{"formula": "OH-terminated amorphous Al2O3 (7.2 OH nm⁻²)", "case": "butylamine adsorbed, 1.11 nm² surface unit cell", "xc": "r²SCAN+rVV10", "remark": "one patch of a glass that a learned potential made; the slab has a lower form", "closest approach of the molecule's N to any surface Al atom [Å]": 2.06, "net Bader charge of the adsorbed molecule [e]": 0.03}